DFT results

DFT (r2SCAN) predicts that AlAs (space group F-43m) (stretched along [111] with all other stress components relaxed to a constant 2 GPa hydrostatic tension, stress and strain in excess of their hydrostatic values) has a min. Al-As distance at max. stress (neighbors defined at zero strain) of 2.5 Å and a max. Al-As interatomic distance at max. stress (zero-strain neighbor list) of 2.85 Å.